Formula & Space group & System & Theory & Remark & Result \\
\hline
TiNb$_2$Mo$_3$ & #35 & - & r2SCAN+D3(BJ)-ATM & - & D(E) averaged from about 0.2 eV below to about 0.2 eV above E$_F$ 0.954 states/eV per atom \\
YMn2B2 & I4/mmm & neutral Y-on-Mn antisite, 25-atom cell & DFT-PBEsol & - & D(E) averaged from about 0.4 eV below to about 0.4 eV above E$_F$ 0.683 states/eV per atom; degree of spin polarisation around E$_F$ 10.82 %; total spin magnetic moment of the cell 1.998 μB; maximum spin magnetic moment on a single atom 1.220 μB \\
corundum-type gallium(III) oxide & - & substitutional Cu impurity at the Ga site, on 1 of 16 sublattice sites & DD-RSH-CAM & - & calculated energy gap between occupied and unoccupied states 5.230 eV; total spin magnetic moment of the cell 2 μB; maximum spin magnetic moment on a single atom 1.286 μB \\
In2SiS & P-4m2 & - & MS1 & - & calculated band gap 0.5 eV \\
Fe$_7$Co$_2$ & #164 & (10-10) surface, 3.4 Å thick film & HSE03 & - & E$_{vac}$ − E$_F$ 3.9 eV \\
RbCdIrCl$_6$ & #149 & (11-20) surface, 6.5 Å thick film & DFT-PBEsol & - & surface formation energy 0.4 J/m² \\
Mg5Pd4In4 & I4/m & (110) surface, 8.6 Å film & vdW-DF2 & doubtful: it includes the strain energy of another functional's geometry & surface formation energy 0.3 J/m² \\
Nb$_2$In$_5$ & - & thin film exposing the (100) face, approximately 10 Å thick, with Zn on the outermost In sites & DFT-r2SCAN & - & D(E) averaged from about 0.2 eV below to about 0.2 eV above E$_F$ 0.781 states/eV per atom \\
Mg3Ag2Ga4Al2 & P-3m1 & neutral Mg vacancy (13-fold site), 44-atom cell, from the pure elements & MACE-MPA-0 (machine-learned potential) & - & E$_{form}$ 0.8 eV \\
Au$_5$GaSn$_4$ & #1 & substitutional As impurity at the Sn site (site 2 of 4), on 1 of 12 sublattice sites & DFT-PBEsol & - & D(E) averaged from about 0.4 eV below to about 0.4 eV above E$_F$ 0.387 states/eV per atom \\
YbAgBi & #186 & substitutional In impurity at the Bi site, on 1 of 12 sublattice sites & MS-PBEl & doubtful: it includes the strain energy of another functional's geometry & substitutional energy 0.8 eV \\
ilmenite-type calcium stannate & - & substitutional Cu impurity at the Sn site, on 1 of 6 sublattice sites & DFT-r2SCAN & - & total spin magnetic moment of the cell 1 μB; maximum spin magnetic moment on a single atom 0.491 μB \\